{"compound": "3-layer stack of BN in Ab Ca Ac stacking", "system": "sites lettered from the bottom, anions in capitals", "method": "rev-vdW-DF2", "remark": "not checked against measurements", "valence band edge referenced to the upper vacuum level [eV]": -6.038, "E_CBM − E_vac (top side) [eV]": -1.701}
{"compound": "stack of α-In2Se3 (fourfold side down), α-In2Se3 (fourfold side down) and α-In2Se3 (fourfold side up) (bottom to top) in AbBcA CbBaC AcBbA stacking", "system": "sites lettered from the bottom, anions in capitals", "method": "LDA", "remark": "not checked against measurements; rough, as the gap is nearly or fully closed", "valence band edge referenced to the upper vacuum level [eV]": -5.110, "E_CBM − E_vac (top side) [eV]": -5.194}
{"compound": "ML InSe/ML Ga2Te3 vdW heterostructure (Ga2Te3 in the polar α-In2Se3 phase)", "system": "1×1 on 1×1 cells, the polar layer strained to fit, the polar layer's dipole towards InSe, which lies on its fourfold side", "method": "r2SCAN+rVV10", "remark": "not checked against measurements; rough, as the gap is nearly or fully closed", "valence band maximum at 0.26 of the way from Γ to M relative to the upper vacuum level [eV]": -4.318, "share of the VBM partial charge density in layer 1 from the bottom [%]": 100, "share of the VBM partial charge density in layer 2 from the bottom [%]": 0.00, "E_C(Γ) − E_vac,top [eV]": -4.197, "fraction of the CBM probability density in layer 1 from the bottom [%]": 13, "fraction of the CBM probability density in layer 2 from the bottom [%]": 87}
{"compound": "ML WS2/ML Ga2S3 vdW heterostructure (Ga2S3 in the polar α-In2Se3 phase)", "system": "2×2 on √3×√3 cells, rotated by 30°, the polar layer strained to fit, the polar layer's dipole away from WS2, which lies on its sixfold side", "method": "HSE06 on r2SCAN+rVV10 geometries", "remark": "not checked against measurements", "valence band maximum relative to the vacuum above (at K in the supercell's folded zone) [eV]": -6.127, "share of the VBM partial charge density in layer 1 from the bottom [%]": 0.00, "share of the VBM partial charge density in layer 2 from the bottom [%]": 100, "conduction band minimum at the supercell Γ point relative to the vacuum level above [eV]": -5.001, "fraction of the CBM probability density in layer 1 from the bottom [%]": 98, "fraction of the CBM probability density in layer 2 from the bottom [%]": 2}
{"compound": "monolayer SnSe2 on monolayer HfSe2 in antiparallel AbC BaC stacking", "system": "sites lettered from the bottom, anions in capitals, strained to a common lattice", "method": "optB86b-vdW", "remark": "not checked against measurements", "valence band edge referenced to the upper vacuum level [eV]": -5.818, "E_CBM − E_vac (top side) [eV]": -5.357}
{"compound": "4-layer WS2 homostructure with AbA CaC AbA BaB interlayer registry", "system": "sites lettered from the bottom, anions in capitals", "method": "rev-vdW-DF2", "remark": "not checked against measurements", "valence band edge referenced to the upper vacuum level [eV]": -5.407, "E_CBM − E_vac (top side) [eV]": -4.284}
{"compound": "a 3-layer stack of MoSe2 in AbA BcB AbA stacking", "system": "sites lettered from the bottom, anions in capitals", "method": "HSE06 on r2SCAN+rVV10 geometries", "remark": "not checked against measurements", "valence band edge E_v at the zone centre relative to the vacuum above the top surface [eV]": -5.450, "share of the VBM partial charge density in layer 1 from the bottom [%]": 20, "share of the VBM partial charge density in layer 2 from the bottom [%]": 61, "share of the VBM partial charge density in layer 3 from the bottom [%]": 20, "E_C − E_vac,top at 0.56 of the Γ→K path [eV]": -3.825, "fraction of the CBM probability density in layer 1 from the bottom [%]": 28}
{"compound": "4-layer stack of H-MoTe2 in AbA CaC AbA BaB stacking", "system": "sites lettered from the bottom, anions in capitals", "method": "rev-vdW-DF2 with spin-orbit coupling", "remark": "not checked against measurements", "K-point valence band edge referenced to the upper vacuum level [eV]": -4.950, "share of the VBM partial charge density in layer 1 from the bottom [%]": 65, "share of the VBM partial charge density in layer 2 from the bottom [%]": 2, "share of the VBM partial charge density in layer 3 from the bottom [%]": 30, "share of the VBM partial charge density in layer 4 from the bottom [%]": 2, "E_C − E_vac,top at 0.60 of the Γ→K path [eV]": -4.161}
{"compound": "1L-SnTe in the SnS-type phase", "system": "at +4% strain along the zigzag axis with the other axis held, relaxed from a polar start", "method": "LDA", "remark": "not checked against measurements; the polar form is unstable; another form is lower than the polar one", "valence band edge referenced to the upper vacuum level [eV]": -4.233, "E_CBM − E_vac (top side) [eV]": -3.879}
{"compound": "vdW heterojunction of 1L ZrS2 on 1L H-MoTe2 with antiparallel AbA-BaC stacking order", "system": "sites lettered from the bottom, anions in capitals, strained to a common lattice", "method": "rev-vdW-DF2", "remark": "not checked against measurements; rough, as the gap is nearly or fully closed", "valence band edge referenced to the upper vacuum level [eV]": -5.603, "E_CBM − E_vac (top side) [eV]": -5.607}
{"compound": "vertical heterojunction of single-layer WS2 over single-layer MoS2 in parallel AbA CaC stacking", "system": "sites lettered from the bottom, anions in capitals, strained to a common lattice", "method": "rev-vdW-DF2 with spin-orbit coupling", "remark": "not checked against measurements", "valence band edge E_v at the zone centre relative to the vacuum above the top surface [eV]": -5.575, "share of the VBM partial charge density in layer 1 from the bottom [%]": 45, "share of the VBM partial charge density in layer 2 from the bottom [%]": 55, "conduction band minimum at K relative to the top vacuum level [eV]": -4.339, "fraction of the CBM probability density in layer 1 from the bottom [%]": 100, "fraction of the CBM probability density in layer 2 from the bottom [%]": 0.00}
{"compound": "rhombohedral-stacked MoS2 bilayer in the AbA BcB configuration", "system": "under a vertical pressure of 8 GPa, sites lettered from the bottom, anions in capitals", "method": "r2SCAN+rVV10", "remark": "not checked against measurements", "valence band edge E_v at the zone centre relative to the vacuum above the top surface [eV]": -5.299, "share of the VBM partial charge density in layer 1 from the bottom [%]": 45, "share of the VBM partial charge density in layer 2 from the bottom [%]": 55, "conduction band minimum at K relative to the top vacuum level [eV]": -4.602, "fraction of the CBM probability density in layer 1 from the bottom [%]": 100, "fraction of the CBM probability density in layer 2 from the bottom [%]": 0.00}
{"compound": "α-In2Se3-structured Ga2Se3 single layer", "system": "at -4% biaxial strain, relaxed from a polar start, fourfold metal below and sixfold above", "method": "PBEsol with spin-orbit coupling", "remark": "not checked against measurements", "valence band maximum at 0.23 of the way from Γ to M relative to the upper vacuum level [eV]": -5.606, "CB minimum w.r.t. the vacuum above the top surface (k at 0.96 of Γ→M) [eV]": -4.767}
{"compound": "a bilayer of H-WSTe (S-W-Te from the bottom) on MoSe2 in AbA CbC stacking", "system": "sites lettered from the bottom, anions in capitals, strained to a common lattice", "method": "optB86b-vdW", "remark": "not checked against measurements", "valence band edge referenced to the upper vacuum level [eV]": -3.871, "E_CBM − E_vac (top side) [eV]": -3.225}
{"compound": "an antiparallel bilayer of H-WTe2 on H-MoTe2 in AbA CbC stacking", "system": "sites lettered from the bottom, anions in capitals, strained to a common lattice", "method": "r2SCAN+rVV10", "remark": "not checked against measurements", "K-point valence band edge referenced to the upper vacuum level [eV]": -4.879, "share of the VBM partial charge density in layer 1 from the bottom [%]": 1, "share of the VBM partial charge density in layer 2 from the bottom [%]": 99, "conduction band minimum at K relative to the top vacuum level [eV]": -3.868, "fraction of the CBM probability density in layer 1 from the bottom [%]": 100, "fraction of the CBM probability density in layer 2 from the bottom [%]": 0.00}
{"compound": "SnS-type monolayer SnS", "system": "at +2% strain along the zigzag axis with the other axis held, relaxed from a polar start", "method": "GGA-PBEsol", "remark": "not checked against measurements; another form is lower than the polar one", "valence band edge referenced to the upper vacuum level [eV]": -4.548, "E_CBM − E_vac (top side) [eV]": -3.349}